{"compound": "titanium tin tantalum sulfide (TiSnTaS6)", "system": "sheet, +2.4% equibiaxial in-plane strain", "method": "r2SCAN meta-GGA", "density of states within about 0.2 eV of the Fermi energy [states/eV per atom]": 0.206, "strain energy per atom [meV per atom]": 11.34, "mean normal membrane stress (tension positive) [N/m]": 2.026}
{"compound": "ordered GeS0.125Se0.875", "space_group": "Cm", "system": "uniaxial strain ∥ [010]: -2.25%, transverse dimensions constant", "method": "GLLB-SC", "remark": "doubtful", "reciprocal of the direction-averaged inverse hole effective mass [m_e]": 0.404}
{"compound": "ordered Ba0.5Sr0.5PbO3", "space_group": "Cmmm", "method": "SevenNet-0 (machine-learned potential)", "softest optical mode frequency at q = 0 (negative if unstable) [cm-1]": -74.32}
{"compound": "Heusler MnFe2Al", "method": "r2SCAN meta-GGA", "remark": "not the ground state", "⟨v_F⟩ [10⁵ m/s]": 1.862, "largest atomic spin magnetic moment [μB]": 2.274}
{"compound": "lithium vanadium chloride (LiVCl4)", "space_group": "I41md", "method": "revPBE", "total magnetic moment per atom [μ_B/atom]": 0.33}
{"compound": "In2B4N5P", "space_group": "P3m1", "method": "rev-vdW-DF2", "volume [Å3/atom]": 11.3}
{"compound": "Ni3BGe", "space_group": "I4/mcm", "method": "DFT (PBE)", "total magnetic moment per atom [μ_B/atom]": 0.00}
{"compound": "barium terbium chromium oxide (Ba2Tb2Cr4O11)", "space_group": "Cmmm", "method": "PBE+U", "formation energy per atom [eV/atom]": -2.89}
{"compound": "europium iron boride (Eu4Fe3B6)", "space_group": "R-3m", "method": "PBE+U", "total magnetic moment per atom [μ_B/atom]": 1.74}
{"compound": "ordered Sn0.5GeSi1.5N4", "space_group": "Pm", "method": "MACE-MPA-0 (machine-learned potential)", "formation energy per atom [eV/atom]": -0.52}
{"compound": "titanium cobalt nickel silicide (Ti3Co2NiSi3)", "space_group": "Amm2", "system": "uniaxially strained by -1.5% along [100]", "method": "DFT (PBEsol)", "unit cell dimension a [Å]": 3.613, "lattice parameter b [Å]": 10.38, "lattice parameter c [Å]": 6.039, "ρ [g/cc]": 5.931, "mean NN distance [Å]": 2.391, "minimum first-shell distance around Ti [Å]": 2.535}
{"compound": "ordered Cd0.5Hg0.5Se", "space_group": "P4/mmm", "method": "r2SCAN meta-GGA", "volume [Å3/atom]": 23.4}
{"compound": "ordered WSe1.75Te0.25", "space_group": "P3m1", "system": "(0001) in-plane biaxial strain of +1%", "method": "PBE+D3(BJ)", "volume [Å3/atom]": 20.7}
{"compound": "InGa2N3", "space_group": "Cm", "method": "DFT (PBEsol)", "volume [Å3/atom]": 12.7}
{"compound": "ordered In0.75Ga0.25Se", "space_group": "Cmmm", "system": "uniaxially strained by +1.5% along [001]", "method": "MACE-MPA-0 (machine-learned potential)", "strain energy per atom [meV per atom]": 0.759, "applied uniaxial stress (σ > 0 for tension) [GPa]": 0.640}
{"compound": "titanium tungsten molybdenum sulfide (TiW2MoS8)", "space_group": "P3m1", "system": "uniaxially strained by +3% along [11-20]", "method": "DFT-LDA", "density of states within about 0.4 eV of the Fermi energy [states/eV per atom]": 0.142}
{"compound": "Ti2PtNiGe2", "space_group": "P-4m2", "method": "r²SCAN+rVV10", "reciprocal of the direction-averaged inverse hole effective mass [m_e]": 0.699}
{"compound": "lutetium yttrium oxide (LuYO3)", "space_group": "P3m1", "system": "uniaxially strained by +0.5% along [11-20]", "method": "DFT (PBEsol)", "unit cell dimension a [Å]": 3.589, "lattice parameter c [Å]": 5.740, "ρ [g/cc]": 8.055, "mean NN distance [Å]": 2.225, "minimum first-shell distance around Lu [Å]": 2.143, "mean transverse strain ε_trans [%]": -0.217}
{"compound": "iridium silicide (IrSi)", "space_group": "F-43m", "system": "at 12 gigapascals", "method": "DFT (PBEsol)", "unit cell dimension a [Å]": 5.181, "ρ [g/cc]": 10.52, "mean NN distance [Å]": 2.243, "mean bond length between the Ir site and its 4 nearest neighbours [Å]": 2.243, "experiment": "IrSi (Pnma) at ambient pressure: density = 13.1 g/cm³"}
{"compound": "MgCd2CoO4", "space_group": "Cm", "system": "-4.5% uniaxial strain along [001]", "method": "r2SCAN meta-GGA", "density of states within about 0.4 eV of the Fermi energy [states/eV per atom]": 0.259, "largest atomic spin magnetic moment [μB]": 2.380, "strain energy per atom [meV per atom]": 6.079, "applied uniaxial stress (σ > 0 for tension) [GPa]": -2.591}
{"compound": "Sc-Hf compound ScHf3", "space_group": "P63/mmc", "system": "uniaxially strained by +1.6% along [0001]", "method": "DFT (PBE)", "unit cell dimension a [Å]": 6.413, "lattice parameter c [Å]": 5.127, "ρ [g/cc]": 10.56, "mean NN distance [Å]": 3.161, "minimum first-shell distance around Sc [Å]": 3.164, "largest Sc–ligand distance in the first coordination shell [Å]": 3.206}
{"compound": "GaAl2P3", "space_group": "C222", "system": "-3% biaxial strain in the (010) plane", "method": "DFT (PBEsol)", "reciprocal of the direction-averaged inverse hole effective mass [m_e]": 0.295, "strain energy per atom [meV per atom]": 16.11, "mean in-plane normal stress in the tension-positive convention [GPa]": -4.306}
{"compound": "manganese cobalt nickel germanide (Mn4CoNi3Ge4)", "space_group": "Pm", "method": "DFT (PBE)", "total magnetic moment per atom [μ_B/atom]": 1.02}
{"compound": "ordered CdS0.2Te0.8", "space_group": "R3m", "method": "r2SCAN meta-GGA", "volume [Å3/atom]": 33.2}